DFT results

With PBE0-D3(BJ)//ωB97X-D3(BJ), we obtain for dissociative ionization of gaseous CH₂(SiCl₃)₂ into SiCl₃CH₂SiCl₂ + Cl⁺ + 2 e⁻ by electron impact (parent molecule: bis(trichlorosilyl)methane) (remark: not checked against measurements) a reaction threshold energy from thermochemistry at 0 K of 17.63 eV. Calculations on bismuth at the zirconium position (Bi_Zr) in hafnium zirconate (P1̄) (ordered alloy, chemical potentials referenced to the elemental phases) with HSE06 (remark: a hybrid suits this metal reservoir poorly; not checked against measurements) yield a defect formation enthalpy with the Fermi energy at midgap of 8.38 eV, a ground-state defect charge for E_F − E_V = E_g/2 of -1 e, an energy of formation for net charge +1 with the electron chemical potential at the VBM of 7.06 eV and an energy of formation for net charge -1 with the electron chemical potential at the VBM of 11.10 eV.